compound  space group  case  functional  result
Co3Si  Cmmm, no. 65  -  r2SCAN  volume per atom 11 A^3/atom
Li8Ca5MgSi4N12  C2/m, no. 12  (010) surface  r2SCAN  E_surf 1.1 J m⁻²
BaLa2Ga2Si3  R-3m, no. 166  -  r²SCAN+rVV10  magnetization M 0.0 μB per atom
RbHfAsS  R3m, no. 160  -  HSE06  calculated direct band gap 0.98 eV; calculated band-gap energy (incl. SOC) 0.89 eV
Ba5Ta2O10  Ama2  -  HSE06  calculated direct band gap 4.35 eV; calculated band-gap energy (incl. SOC) 4.25 eV
In7AsP6  R3  interstitial H  the study of a defect (r²SCAN+rVV10, against HSE06's band edges)  defect formation energy E_f (E_F at midgap, most favorable chemical potentials) 1.55 eV
K5LiCa3Ge6As12  P-62m, no. 189  -  HSE06  calculated electronic band gap 0.3 eV
Cu2SiSe3  Cc, no. 9  (110) surface  r2SCAN  E_surf 0.4 J m⁻²